First-principles data

Ti₅Ru₇Sn₃ (P3m1) / r2SCAN / shear modulus G: 99 GPa / elastic modulus: 256 GPa
LaAgAs₂ (Pnma) / r2SCAN / atomic volume: 22.9 Å³ per atom
Li₄Rh₉Zn₃Ga₂ (P3̄m1) / r2SCAN / total magnetic moment per atom: 0.00 Bohr magnetons per atom
Rb₂MnPtF₆ (I4/mmm) / r2SCAN / crystallographic density D_x: 5.20 g/cc / energy above the lowest-energy combination of other phases: 256 meV atom⁻¹ / cohesive energy per atom: 4.02 eV atom⁻¹